Simulation summary

With r2SCAN+U with 1.7 eV on Co, we obtain for the (110) face of Ruddlesden-Popper SrNdCoO4 (space group I4mm) (on: anion, u: Co 1.7) a H adsorption energy at an anion site of -1.70 eV. Calculations on the (110) face of triclinic Li7W5O16 (space group P-1) (on: anion) with r2SCAN+U yield a H adsorption energy at an anion site of 0.17 eV. With r2SCAN+U, we obtain for the (110) face of orthorhombic HfV2O6 (space group Pbcn) (on: anion) a H adsorption energy at an anion site of -0.95 eV. Calculations on the (100) surface of Fe3CrV4O16 (space group P2/m) (on: anion) with r2SCAN+U yield a H adsorption energy at an anion site of -0.64 eV. Calculations on the (011) surface of Fe2TiO5 (space group Cmcm) with r2SCAN+U yield a H adsorption energy at an anion site of -0.91 eV. Calculations on the (010) face of double perovskite Ca2FeWO6 with r2SCAN+U yield a H adsorption energy at an anion site of -0.05 eV. Calculations on the (100) face of tetragonal PbCeV2O8 (space group I-4m2) with r2SCAN+U yield a H adsorption energy at an anion site of -1.09 eV. With r2SCAN+U, we obtain for the (100) face of monoclinic NiTeO4 (space group P21/c) (on: anion) a H adsorption energy at an anion site of -0.67 eV.